Simulation summary

AM05 predicts that trigonal InPd2Au [P-3m1] (on the lattice of AuAg2In) has a density of electronic states g(E) within roughly 0.2 eV on either side of the Fermi level of 0.531 states/eV per atom.